HgPb3Se2Te2 (space group Cmmm) (+2.4% biaxial strain in the (010) plane) was studied in PBEsol, where its volume equals 30.7 Å³ per atom. Within PBEsol, Sr2NiO4 (space group I4/mmm, #139) (spins antiparallel between neighbouring (101) planes) is found to have a volume of 12.5 Å³ per atom. YBa2Ag3O6 (space group P4/mmm) was studied in r²SCAN, where its volume equals 17.0 Å³ per atom. Within PET-OMAD-S (machine-learned potential), Ba2CuO3 (space group Immm, #71) (-0.8% (001) biaxial strain) is found to have a volume of 16.5 Å³ per atom. TiMn4Al (space group F-43m, #216) (-4.5% (111) biaxial strain) was studied in rSCAN, where its volume equals 11.5 Å³ per atom. Nb2CoIrSi2 (space group P-4m2, #115) was studied in PBEsol, where its volume equals 15.8 Å³ per atom. KAlTe2 (space group P42/m, #84) was studied in SOGGA, where its volume equals 45.8 Å³ per atom. Ir5RhCo10 (space group C222, #21) was studied in PET-OMat-S (machine-learned potential), where its volume equals 12.2 Å³ per atom.